{"compound": "orthorhombic SnAg2TeSe2", "space_group": "Cmc2_1, no. 36", "method": "r2SCAN+rVV10", "silver 4d occupation number per atom": 9.8, "centroid of the occupied Ag 4d PDOS (E_VBM = 0) [eV]": -3.57, "tin 5s occupation number per atom": 1.3, "centroid of the occupied Sn 5s PDOS (E_VBM = 0) [eV]": -8.37, "tin 5p occupation number per atom": 2.1, "tellurium 5s occupation number per atom": 1.8}
{"compound": "C16H16N6O8", "space_group": "C2", "method": "HSE06 hybrid DFT", "calculated energy band gap [eV]": 4.23}
{"compound": "Na6ZnS4", "space_group": "P63mc", "method": "r2SCAN meta-GGA", "bulk modulus [GPa]": 34}
{"compound": "orthorhombic RuTi3O8", "space_group": "Immm, no. 71", "method": "r2SCAN meta-GGA", "bulk modulus [GPa]": 243}